DFT results

* Cr2S3 [R-3, No. 148]: PET-OMat-S (machine-learned potential) E_form -0.71 eV/atom; vs observed: Cr2S3 (phase not stated): formation enthalpy -110 kcal/mol (298 K)